## NiTbGe3 (space group Cmmm), (010) facet, outermost layer 2 Ge, subsurface Ni
r2SCAN results
surface energy: 1.68 J/m^2

## BaIrP (space group P213), (110) surface, ending in Ba over BaIrP
r2SCAN results
surface energy: 0.92 J/m^2

## BaTi4(PO4)6 (space group R-3), (10-11) surface, ending in O over O, PO2 and Ti
r2SCAN results
surface energy: 1.30 J/m^2

## Sc2Ba3O5F2 (space group I4/mmm), (100) facet, outermost layer Sc2Ba3O5F2, subsurface Sc2Ba3O5F2
r2SCAN results
surface energy: 0.91 J/m^2